DFT results

Calculations on an ordered Sn$_{0.5}$Ge$_{0.5}$(110) slab [F$\bar{4}$3m] (4.3-Å-thick slab passivated with hydrogen) with DFT (PBE) (remark: doubtful: it includes the strain energy of another functional's geometry) yield a surface energy referenced to the bulk and molecular H$_2$ of 0.308 J m-2.
With MS2, we obtain for the (0001) surface of SnO2 [P3221] (10.4 Å film) (remark: doubtful: it includes the strain energy of another functional's geometry) a surface energy per unit area of 0.57 J m-2.